Calculations on the recoil ejection of GaCl from the surface of clean GaAs(110) surface after addition of 3.0 Cl/nm² (E_kick = 5.882 eV away from the surface along its normal, on GaCl as a whole incl. bridging ligands, single run, 3 Ga-As and 1 Cl-Ga anchoring bonds, Ga 1.91 Å below the topmost atom, 1.35 nm² cell, 0 K) with r2SCAN molecular dynamics yield a magnetisation integrated within the GaCl group's atomic spheres at t = 16.54 fs of 0.00 Bohr magnetons, a magnetisation integrated within the GaCl group's atomic spheres at t = 35.43 fs of 0.00 Bohr magnetons, a magnetisation integrated within the GaCl group's atomic spheres at t = 59.98 fs of 0.00 Bohr magnetons, a magnetisation integrated within the GaCl group's atomic spheres at t = 88.41 fs of 0.00 Bohr magnetons, a magnetisation integrated within the GaCl group's atomic spheres at t = 125.55 fs of 0.03 Bohr magnetons and a magnetisation integrated within the GaCl group's atomic spheres at t = 172.67 fs of 0.04 Bohr magnetons.